Computed values

At the GGA-PBEsol level, Hf3 O5 (space group C2/c) (remark: doubtful: the average over energy may be far from the value at the Fermi level itself, and can even change the other way) shows a D(E) averaged from about 0.4 eV below to about 0.4 eV above E$_F$ of 0.342 states/eV per atom.
At the r²SCAN level, Ag3GeS4 (space group Pmn21) (+2% uniaxial strain along [001], other dimensions held) shows a D(E) averaged from about 0.4 eV below to about 0.4 eV above E$_F$ of 0.601 states/eV per atom, a strain energy per atom of 2.677 meV per atom and a tension-positive uniaxial stress of 1.982 GPa.
According to GGA-PBEsol, C1 Mo2 (space group Pnma) (fixed Nb$_2$C cell) has a D(E) averaged from about 0.4 eV below to about 0.4 eV above E$_F$ of 0.663 states/eV per atom.
At the HSE06 level, Hf6 N1 O1 (space group P-3) (ε$_{biax}$ = -1% in the (0001) plane) shows a D(E) averaged from about 0.4 eV below to about 0.4 eV above E$_F$ of 0.341 states/eV per atom.